DFT results

optB88-vdW//rev-vdW-DF2 run on reaction Mo(CH2CHCH2)Cp(CO)2* → Mo(cyclo[CCHCHCHCH])(CH2CHCH2)(CO)2* + H* on Mo(110) precovered with 9.1 CO per nm², 1.75 nm² surface supercell (remark: the same calculation in rev-vdW-DF2 missed its lab check on clean surfaces' barriers; the barrier may be far too high, as the path may not begin at the reactant's lowest pose; any barrier to entering the layer is left out) finished: apparent activation barrier, referenced to the gas-phase reactant = -0.30 eV